With PBEsol, we obtain for bismuth on the tin site in ordered Si0.5Ge0.25Sn0.25 [P3m1] (1 out of 9) an electronic density of states near the Fermi level (within about 0.4 eV) of 0.151 states/eV per atom. With PBE+D3(BJ), we obtain for the neutral tellurium vacancy (site 3 of 3) in Hf4 S2 Se3 Te3 [P3m1] (calculated in a cell of 36 atoms) a mean outward displacement of first-shell atoms from the defect site of 0.305 Å and a largest displacement of a host atom of 0.347 Å. Calculations on a sheet of alpha-PbO [P4/nmm] (3 layers) with PBEsol yield an ionisation energy of 4.09 eV. Calculations on boron on the carbon site (site 1 of 2) in C1 Ge2 Si3 [Cm] (1 out of 6) with r2SCAN+D3(BJ)-ATM yield an electronic density of states near the Fermi level (within about 0.4 eV) of 0.073 states/eV per atom.